Computed values

## NiCoFePt (Pmm2)
r2SCAN results
remark: doubtful: it includes the strain energy of another functional's geometry
heat of formation: -0.11 eV per atom

## Ir3CaSrO8 (R3m)
PBEsol results
heat of formation: -1.51 eV per atom

## BiAgNH (R3m)
rev-vdW-DF2 results
heat of formation: 0.57 eV per atom

## In4AgNi6Pd (Pmm2)
PBE results
heat of formation: -0.02 eV per atom